Crystal, System, Theory, Remark, Result
"Si(110), with one F on each top Si atom", "etch step (*Si)(*SiF)SiF2 + HF(g) → (*Si)SiF3 + *SiHF (HF breaking the Si-Si chain bond; once the site has reacted with 1 F2), 1.25 nm² cell", r²SCAN+rVV10, "its k-points omit Γ, so the gap may be too wide", highest occupied orbital energy of the initial slab on the absolute vacuum scale -7.08 eV; vacuum-referenced lowest unoccupied eigenvalue of the slab prior to the step -5.07 eV
amorphous SiO₂ surface with a coverage of 4.1 OH/nm², "etch step (*O)3SiF + CF2(g) → (*O)2SiF-CF2-*O (CF2 inserting into the Si-O back bond), at a site with one Si that starts bonded to F at 1.56, O at 1.61, O at 1.62 and O at 1.63 Å, whose 1.61 Å bond breaks, 1.45 nm² cell", r²SCAN+rVV10, "one patch of a glass that a learned potential made; one site of one small amorphous model; the surface is metastable, as it has a lower form", "highest occupied orbital energy of the initial slab on the absolute vacuum scale -8.03 eV; vacuum-referenced lowest unoccupied eigenvalue of the slab prior to the step -1.85 eV; Δμz per cell (TS − initial surface, z pointing out of the surface) 0.09 e Å"